DFT results

When cadmium mercury selenide (CdHgSe$_2$) (Fd$\bar{3}$m) is calculated with HSE06 hybrid DFT (remark: doubtful: it includes the strain energy of another functional's geometry), the ΔH$_f$ is -0.33 eV/atom. When 36H-SiC (P3m1) (biaxial ε$_∥$ = -0.75%, (0001) plane) is calculated with HSE06 hybrid DFT, the calculated band gap is 2.69 eV. In experiments on unstrained SiC (6H, P63mc), the band gap is 2.9 eV. We ran HSE06 hybrid DFT on gallium aluminum arsenide (GaAl$_4$As$_5$) (I$\bar{4}$m2) (uniaxial [110] strain of +1%) and found that its unit-cell parameter a is 4.027 Å, its unit cell dimension c is 28.28 Å, its theoretical density is 4.000 g cm⁻³, its avg. NN distance r$_{NN}$ is 2.459 Å, its shortest Ga–neighbor distance in the first coordination shell is 2.464 Å and its longest Ga bond length in the first coordination shell is 2.464 Å. When tantalum niobium tungsten carbide (Ta$_3$NbW$_2$C$_3$) (P3m1) (P3m1 atomic arrangement with 12% mixed pairs) is calculated with DFT (PBEsol), the Debye temperature derived from elastic moduli is 458.9 K. When strontium chromium tantalum oxide (Sr$_2$CrTaO$_6$) (P4/mbm) is calculated with evGW0@r2SCAN (remark: not the ground state), the median energy of optical excitations is 9.411 eV. We ran MACE-MPA-0+D3(BJ) (machine-learned potential) on SeOH2 (Pca21) (at 4.5 GPa) (remark: doubtful: it relaxed to a cell whose proportions differ from the given one's by over 8%) and found that its V/N is 11.1 Å³ per atom. We ran rigid-ion Morse (force field) on barium aluminum oxide (BaAl$_2$O$_4$) (P6$_3$22) (uniaxial [0001] strain of -1.2%) and found that its energy difference ΔE with respect to the unstrained lattice is 1.129 meV atom⁻¹ and its uniaxial tensile stress (negative in compression) is -2.033 GPa. We ran DFT (PBEsol) on La$_2$Rh$_4$GaAl$_3$ intermetallic (P$\bar{4}$m2) and found that its V/N is 18.4 Å³ per atom. When Ir$_8$Ni intermetallic (I4/mmm) (uniaxial [100] strain of +0.75%) is calculated with HSE06 hybrid DFT, the calculated band gap is 0.00 eV. We ran r2SCAN+rVV10 on Ge7SiC8 (R3m) (at 1 GPa) and found that its V/N is 12.2 Å³ per atom. We ran WC on TlAgNaPO$_4$ (I$\bar{4}$) and found that its ΔH$_f$ is -1.62 eV/atom. We ran PET-MAD-S 1.6+D3(BJ) (machine-learned potential) on barium gold fluoride (BaAu$_2$F$_{12}$) (P$\bar{4}$m2) and found that its elastic constant C$_{44}$ is 4.47 GPa and its ν$_H$ is 0.376. We ran r2SCAN meta-GGA on scandium niobium oxide (ScNb$_2$O$_6$) (P2$_1$/c) and found that its ΔH$_f$ is -3.18 eV/atom. We ran r2SCAN meta-GGA on Ga$_2$Zn$_6$Ag$_3$BO$_{12}$ (I222) (biaxial ε$_∥$ = +2.25%, (010) plane) and found that its unit-cell parameter a is 4.930 Å, its unit-cell edge length b is 7.914 Å, its unit cell dimension c is 14.67 Å, its theoretical density is 6.138 g cm⁻³, its avg. NN distance r$_{NN}$ is 1.872 Å and its shortest Zn–neighbor distance in the first coordination shell is 1.989 Å. We ran DFT (PBEsol) on WFePt$_6$ intermetallic (P4/mmm) and found that its V/N is 14.7 Å³ per atom. We ran rVV10 on ZnPbSn4N2 (P-6m2) and found that its V/N is 21.8 Å³ per atom. When a sheet of CdBr2 (on the lattice of CdCl2) is calculated with HSE06@PBE, the calculated lowest direct bandgap is 4.421 eV. When Ba$_2$PtCu intermetallic (R3m) is calculated with r2SCAN meta-GGA, the V/N is 37.0 Å³ per atom. We ran HSE06 hybrid DFT on CsPbI3 (P4/mbm) and found that its calculated lowest direct bandgap is 2.112 eV. When C$_6$H$_{12}$Cl$_2$HgN$_4$S$_3$ (P$\bar{1}$) is calculated with SevenNet-0+D3(BJ) (machine-learned potential), the ΔH$_f$ is -0.25 eV/atom. When ZrHf$_4$S$_6$Se$_4$ (P3m1) is calculated with rev-vdW-DF2, the calculated band gap is 0.44 eV. When Ru4Pd4Ni (I4/mmm) (+3% uniaxial strain along [001]) is calculated with r2SCAN meta-GGA, the unit-cell parameter a is 8.072 Å, the unit cell dimension c is 3.886 Å, the theoretical density is 11.66 g cm⁻³, the avg. NN distance r$_{NN}$ is 2.607 Å, the shortest Ni–neighbor distance in the first coordination shell is 2.711 Å and the longest Ni bond length in the first coordination shell is 2.779 Å. When As5P3 (P1) (P1 order with 42% unlike pairs) is calculated with r2SCAN+D3(BJ), the ΔH$_f$ is 0.03 eV/atom. When lithium zirconium rhodium germanide (LiZrRhGe) (F$\bar{4}$3m) is calculated with DFT (PBEsol), the ε(0) is 28.3.